Crystal  Functional  Longest Al-I bond length within the adsorbate [Å]
AlCpI2 adsorbed on Al/Sc-terminated Al3Sc(111)  rev-vdW-DF2  2.80
AlBrI₃ on the γ-TiAl(110) surface terminated by Al  rev-vdW-DF2  2.99